Calculated properties

- Cu2SiSe3 (space group Cc, No. 9): r2SCAN meta-GGA largest longitudinal e 0.22 C/m², largest longitudinal d 2.4 pC/N, largest shear d 2.7 pC/N, size of hydrostatic d 0.8 pC/N, largest longitudinal g 19.7 mV m/N, largest thickness coupling k2 0.3 %
- Ca2CrO3(PO4) (space group Cm): r2SCAN+U and HSE06 largest longitudinal e 0.55 C/m², largest longitudinal d 14.6 pC/N, largest shear d 40.6 pC/N, size of hydrostatic d 1.9 pC/N, largest longitudinal g 140 mV m/N, largest thickness coupling k2 2.4 %
- Ag4CdSi2S7 (space group Cc, No. 9): r2SCAN meta-GGA largest longitudinal e 0.39 C/m², largest longitudinal d 11.2 pC/N, largest shear d 20.3 pC/N, size of hydrostatic d 2.6 pC/N, largest longitudinal g 124 mV m/N, largest thickness coupling k2 2.4 %
- Ag2MgSnSe4 (space group I-4, No. 82): r2SCAN+rVV10 and r2SCAN largest longitudinal e 0.33 C/m², largest longitudinal d 10.0 pC/N, largest shear d 21.0 pC/N, size of hydrostatic d 0.0 pC/N, largest longitudinal g 109 mV m/N, largest thickness coupling k2 1.6 %
- epsilon-ferric oxide: r2SCAN+U and HSE06 largest longitudinal e 0.68 C/m², largest longitudinal d 5.0 pC/N, largest shear d 9.3 pC/N, size of hydrostatic d 0.8 pC/N, largest longitudinal g 28.2 mV m/N, largest thickness coupling k2 1.1 %
- Zn2VN3 (space group Cmc21, No. 36): r2SCAN meta-GGA largest longitudinal e 0.51 C/m², largest longitudinal d 3.7 pC/N, largest shear d 5.5 pC/N, size of hydrostatic d 0.8 pC/N, largest longitudinal g 23.8 mV m/N, largest thickness coupling k2 0.6 %
- CIPS (CIPS) (space group Cc, No. 9): r2SCAN+rVV10 and r2SCAN largest longitudinal e 0.33 C/m², largest longitudinal d 11.4 pC/N, largest shear d 11.3 pC/N, size of hydrostatic d 8.2 pC/N, largest longitudinal g 180 mV m/N, largest thickness coupling k2 5.3 %
- CoAl2Cr3S8 (space group R3m, No. 160): r2SCAN and HSE06 largest longitudinal e 0.20 C/m², largest longitudinal d 2.9 pC/N, largest shear d 7.6 pC/N, size of hydrostatic d 1.3 pC/N, largest longitudinal g 27.5 mV m/N, largest thickness coupling k2 0.2 %
- K2Pb2O3 (space group I213, No. 199): r2SCAN meta-GGA largest longitudinal e 0.02 C/m², largest longitudinal d 0.6 pC/N, largest shear d 1.1 pC/N, size of hydrostatic d 0.0 pC/N, largest longitudinal g 7.3 mV m/N, largest thickness coupling k2 0.0 %
- Ba3GeO5 (space group P-43m, No. 215): r2SCAN meta-GGA largest longitudinal e 1.09 C/m², largest longitudinal d 17.0 pC/N, largest shear d 29.5 pC/N, size of hydrostatic d 0.0 pC/N, largest longitudinal g 101 mV m/N, largest thickness coupling k2 6.6 %
- Zn2SnSe4 (space group I-4, No. 82): r2SCAN+rVV10 and r2SCAN largest longitudinal e 0.21 C/m², largest longitudinal d 3.3 pC/N, largest shear d 5.9 pC/N, size of hydrostatic d 0.0 pC/N, largest longitudinal g 34.9 mV m/N, largest thickness coupling k2 0.5 %
- CuZrTiO5 (space group P212121, No. 19): r2SCAN and HSE06 largest longitudinal e 0.05 C/m², largest longitudinal d 0.8 pC/N, largest shear d 5.3 pC/N, size of hydrostatic d 0.0 pC/N, largest longitudinal g 4.0 mV m/N, largest thickness coupling k2 0.0 %